Calculated properties

According to DFT (LDA), the (11-20) surface of Ca2PI [R-3m] (8.6 Å film) has a theoretical smallest direct gap of 1.350 eV.
At the DFT-PBEsol level, the cinnabar-type HgSe (10-10) surface (13.5 Å film) shows a mean distance to the nearest neighbour of 2.523 Å, a distance between the film's outermost nuclei of 12.70 Å and a shortest distance between two atoms of 2.503 Å.